| Crystal | System | Method | Remark | Quadrupole coupling C_Q of ¹⁷O [MHz] | Field-gradient asymmetry η |
|---|---|---|---|---|---|
| amorphous InGaZnO4 of low density (5.24 g/cm³) | O atom (bonded to 3 In and 1 Zn; 3.80 Å from the defect) at an O vacancy holding one H (charge +1; as H on metal; the missing O was bonded to 2 In and 1 Zn; nearest metals In at 2.0 Å, In at 2.1 Å, Zn at 2.2 Å, Zn at 3.1 Å and Ga at 3.2 Å) | DFT (r2SCAN) | such values missed their lab check; a learned potential made the glass | 4.00 | 0.37 |